Compound; Space group; System; Theory; Remark; Smallest-magnitude principal value of the ²⁵Mg hyperfine tensor [MHz]; Principal value of A(²⁵Mg) with the second-largest magnitude [MHz]; Largest-magnitude principal value of the ²⁵Mg hyperfine tensor [MHz]
MgO; Fm-3m; B on Mg's site next to a vacancy of Mg, charge 0, spin 1/2, about Cs symmetry, nucleus: Mg with 6 O at 2.03 to 2.14 Å, 2.14 Å from the atom with the most spin, mean of 2 alike, the higher in isotropic coupling's size of 2 such; HSE06 hybrid DFT; "HSE06, which gave the structure, may spread the hole too far; the isotropic part lacks core polarization"; 1.79; 2.48; 2.52